DFT results

Compound	Space group	Method	Ge 4s electron count per atom (filled states)	Germanium 4s band centre (filled states only, Fermi level at zero) [eV]	Ge 4p electron count per atom (filled states)	Germanium 4p band centre (filled states only, Fermi level at zero) [eV]
TiMnRuGe	I-4m2	r²SCAN	1.4	-10.16	3.2	-4.39